Calculated properties

At the PBEsol level, a Fe-for-Mn substitution (Fe_Mn) in manganese monoboride in Cmcm (1 of 12 replaced) shows a substitution energy of 0.14 eV. According to SevenNet-l3i5 (machine-learned potential), a Cl-for-F substitution (Cl_F) (4-fold site) in Na2ScAgF6 (sodium scandium silver fluoride) in R3 (1 of 24 replaced) has a substitution energy of 2.34 eV. According to SevenNet-0 (machine-learned potential), a Cd-for-In substitution (Cd_In) in Au2In intermetallic in Cmc21 (1 of 12 replaced) has a substitution energy of 0.00 eV. At the PBEsol level, an As-for-Sn substitution (As_Sn) in Ca2Pt2Sn intermetallic in C2/m (1 of 6 replaced) shows a substitution energy of -0.14 eV. At the SevenNet-0 (machine-learned potential) level, a Bi-for-Sn substitution (Bi_Sn) in ZrSnS4 (zirconium tin sulfide) in Pmn21 (1 of 4 replaced) (remark: doubtful: it includes the strain energy of another functional's geometry) shows a substitution energy of 0.87 eV. At the PBEsol level, a Si-for-P substitution (Si_P) (site 6 of 7) in Ga4Al4P7As in Cm (1 of 21 replaced) shows a substitution energy of 2.37 eV. At the r2SCAN level, Ga substituting for Sn (4-fold site) in La2Cu4AlSn3 in C222 (1 in 9) shows a substitution energy of 0.05 eV. At the r2SCAN level, a Sn-for-Ge substitution (Sn_Ge) in thortveitite-type scandium digermanate (1 of 6 replaced) shows a substitution energy of 1.07 eV. According to PET-OMat-S (machine-learned potential), P substituting for N in Sr3NBi in Pm-3m (1 in 7) has a substitution energy of -0.05 eV. At the PBEsol level, Cd substituting for Zn in Ir3ZnGa2 in P4/mmm (1 in 4) shows a substitution energy of 1.16 eV. According to r2SCAN, a Ta-for-W substitution (Ta_W) in Nb4W2RuCu intermetallic in R-3m (1 of 8 replaced) has a substitution energy of 0.10 eV. At the PET-OMAD-S (machine-learned potential) level, an Au-for-Cu substitution (Au_Cu) in Zr3PdCu2Al3 intermetallic in P-62m (1 of 12 replaced) shows a substitution energy of -0.75 eV. At the r²SCAN+SOC level, a La-for-Y substitution (La_Y) in YScIn2N4 (yttrium scandium indium nitride) in P21/m (1 of 4 replaced) (remark: doubtful: it includes the strain energy of another functional's geometry) shows a substitution energy of 1.46 eV. According to PBEsol, a Se-for-Cd substitution (Se_Cd) in rocksalt cadmium monosulfide (1 of 27 replaced) has a substitution energy of 1.93 eV. According to r2SCAN, a S-for-Te substitution (S_Te) in PbGeTeO6 in P312 (1 of 6 replaced) (remark: doubtful) has a substitution energy of 1.61 eV. At the SOGGA11 level, a Ga-for-Co substitution (Ga_Co) (site 1 of 2) in FeCo6Ge (iron cobalt germanide) in P-6m2 (1 of 18 replaced) (remark: doubtful: it includes the strain energy of another functional's geometry) shows a substitution energy of -0.29 eV. At the r²SCAN+SOC level, a Sb-for-As substitution (Sb_As) (4-fold site) in Ca2Cu4GeAs3 in C222 (1 of 9 replaced) (remark: doubtful: it includes the strain energy of another functional's geometry) shows a substitution energy of 0.44 eV. According to HSE06, a F-for-O substitution (F_O) (site 1 of 4) in potassium plumbite in P-1 (1 of 16 replaced) has a substitution energy of -1.33 eV. According to r²SCAN+rVV10, a Mn-for-Ir substitution (Mn_Ir) (next to 8 Ir and 4 Rh) in VIr6Rh intermetallic in P4/mmm (1 of 24 replaced) has a substitution energy of -0.69 eV. According to r2SCAN, a Sn-for-P substitution (Sn_P) in BSi2P in I-42d (1 of 16 replaced) (remark: doubtful) has a substitution energy of 3.03 eV. At the HSE06 level, a Pb-for-As substitution (Pb_As) in γ-SrRh2As2 (1 of 10 replaced) shows a substitution energy of 1.21 eV. At the HSE06 level, an Al-for-Ga substitution (Al_Ga) (next to 2 As and 2 Bi) in Ga4As3Bi in C2 (1 of 24 replaced) (remark: doubtful: it includes the strain energy of another functional's geometry) shows a substitution energy of -0.13 eV. According to r2SCAN, Bi substituting for Sn (4-fold site) in La2Rh4GaSn3 in C222 (1 in 9) has a substitution energy of 0.52 eV. According to r²SCAN+D3(BJ), an As-for-S substitution (As_S) (next to 1 In, 2 Mg and 1 Sc) in MgScInS4 (magnesium scandium indium sulfide) in Imma (1 of 16 replaced) has a substitution energy of 3.06 eV.